Calculated properties

HSE predicts that RbLi2InBr5Cl [P1] (remark: doubtful: it includes the strain energy of another functional's geometry) has an alloy formation enthalpy from the R-3 parent compounds RbLi₂InCl₆ and RbLi₂InBr₆ of 1.042 meV per atom.